DFT results

1. BaMnSb2 (No. 139), +0.75% uniaxial strain along [110]: MACE-MPA-0 (machine-learned potential) energy relative to the unstrained cell 0.272 meV/atom, uniaxial stress, positive in tension 0.376 GPa
2. Cu2Pd5 (No. 12), +3.6% shear strain between [100] and [010]: MEAM (force field) energy relative to the unstrained cell 4.565 meV/atom, shear stress 2.979 GPa
3. sphalerite-type cadmium(II) telluride, +0.8% uniaxial strain along [001]: PW91 energy relative to the unstrained cell 0.172 meV/atom, uniaxial stress, positive in tension 0.188 GPa
4. Sc2GeSiO7 (Cm), +1.6% biaxial strain in the (001) plane, other dimensions held: GGA-PBE (remark: doubtful: it includes the strain energy of another functional's geometry) energy relative to the unstrained cell -6.879 meV/atom
5. GeSi4C5 (I-4m2), +2.4% biaxial strain in the (001) plane, other dimensions held: GGA-PBE energy relative to the unstrained cell 17.77 meV/atom, mean in-plane stress, positive in tension 10.69 GPa
6. lithium aluminum disulfide (No. 156), +1.5% biaxial strain in the (0001) plane: WC energy relative to the unstrained cell 2.564 meV/atom, mean in-plane stress, positive in tension 1.535 GPa
7. ordered LiTa0.5Nb0.5O3 (No. 146), -1.5% biaxial strain in the (0001) plane: PET-OMat-S+D3(BJ) (machine-learned potential) energy relative to the unstrained cell 4.992 meV/atom, mean in-plane stress, positive in tension -4.765 GPa
8. GaAl2As3 (P3m1), +0.8% uniaxial strain along [1-100]: GFN1-xTB (tight binding) energy relative to the unstrained cell 0.346 meV/atom, uniaxial stress, positive in tension 0.622 GPa
9. Al2InP3 (No. 156), +2% uniaxial strain along [1-100], other dimensions held: AM05 energy relative to the unstrained cell 3.760 meV/atom, uniaxial stress, positive in tension 2.687 GPa
10. Ag3CuNi2Sn2 (No. 115), +1.6% biaxial strain in the (001) plane: GGA-PBEsol (remark: doubtful) energy relative to the unstrained cell 1.539 meV/atom
11. ordered Hf0.25Zr0.5Ti0.25O2 (No. 21), +3.6% biaxial strain in the (001) plane, other dimensions held: GGA-PBEsol energy relative to the unstrained cell 38.43 meV/atom, mean in-plane stress, positive in tension 12.35 GPa
12. AlCNb2 MAX phase, -3% biaxial strain in the (11-20) plane, other dimensions held: MACE-MPA-0 (machine-learned potential) energy relative to the unstrained cell 33.66 meV/atom, mean in-plane stress, positive in tension -13.52 GPa
13. TaW6 (C2/m), -1.2% biaxial strain in the (001) plane: EAM (force field) energy relative to the unstrained cell 7.485 meV/atom, mean in-plane stress, positive in tension -6.272 GPa
14. dibismuth tritelluride (No. 166), +2% biaxial strain in the (0001) plane: GFN1-xTB (tight binding) energy relative to the unstrained cell 3.229 meV/atom, mean in-plane stress, positive in tension 0.862 GPa
15. ZrVTa2Ti2C6 (P3m1), -3% biaxial strain in the (0001) plane, other dimensions held: PET-OMAD-S (machine-learned potential) energy relative to the unstrained cell 40.29 meV/atom, mean in-plane stress, positive in tension -21.89 GPa
16. N6Nb5Ta (No. 189), +0.8% biaxial strain in the (0001) plane: CHGNet 0.3.0 (machine-learned potential) energy relative to the unstrained cell 0.637 meV/atom, mean in-plane stress, positive in tension 1.195 GPa
17. Hf2Zr3O10 (I4/mmm), +1.5% biaxial strain in the (001) plane: SevenNet-l3i5 (machine-learned potential) energy relative to the unstrained cell 8.931 meV/atom, mean in-plane stress, positive in tension 8.549 GPa
18. MoSTe (No. 156), +2% biaxial strain in the (0001) plane: rVV10 energy relative to the unstrained cell 9.993 meV/atom, mean in-plane stress, positive in tension 3.489 GPa
19. ordered In0.5Ga0.5P (No. 156), +3.6% shear strain between [1-100] and [11-20]: GGA-PBEsol energy relative to the unstrained cell 3.591 meV/atom, shear stress 1.410 GPa
20. MgZnGeO4 (I212121), -1.2% uniaxial strain along [010]: GGA-PBE energy relative to the unstrained cell 0.312 meV/atom, uniaxial stress, positive in tension -0.550 GPa
21. InO3Sc (No. 161), +2.4% biaxial strain in the (0001) plane, other dimensions held: PET-MAD-S 1.6 (machine-learned potential) energy relative to the unstrained cell 19.00 meV/atom, mean in-plane stress, positive in tension 9.916 GPa
22. Co5Fe4Ni (No. 123), +1.5% uniaxial strain along [100]: EAM (force field) energy relative to the unstrained cell 0.414 meV/atom, uniaxial stress, positive in tension 0.784 GPa
23. HSi3, two-dimensional crystal, -1% biaxial strain in its plane: BLYP energy relative to the unstrained cell 2.346 meV/atom, mean in-plane stress, positive in tension -2.075 N/m
24. O6Si2Ti (No. 5), +1.6% biaxial strain in the (001) plane, other dimensions held: rigid-ion Morse (force field) energy relative to the unstrained cell 1.547 meV/atom, mean in-plane stress, positive in tension 1.044 GPa